Compound, Symmetry, System, Functional, Remark, Result
WFeRu6 intermetallic, "P4/mmm, tetragonal", under +3.38% shear between [001] and [110], PET-OMat-S (machine-learned potential), not the ground state, elastic strain energy 9.419 meV atom⁻¹; τ 6.521 GPa
MnNi2Zn intermetallic, "R-3m, rhombohedral", -, SOGGA11, not the ground state, net magnetic moment μ 0.00 Bohr magnetons per atom